DFT results

Ce(C₃H₂O₄)₃(H₂O)₂³⁻ ion in water solution, square antiprismatic, doublet, ligand bound by 6 carboxyl O; ligand, in any protonation state: malonate by B3LYP-D4/C-PCM with 12 explicit outer waters -> mean Ce–O_carboxyl distance 2.524 Å, mean bond length ⟨Ce–Ow⟩ 2.588 Å, count of donated hydrogen bonds to outer-sphere water 3, number of solute–outer water hydrogen bonds with the solute as acceptor 13